## aluminum antimonide (F-43m), W_i defect
HSE06 hybrid DFT results
nearest-neighbor W-Al distance (charge state +2): 2.67 Å
nearest-neighbor W-Al distance (charge state +1): 2.63 Å
nearest-neighbor W-Al distance (charge state 0): 2.62 Å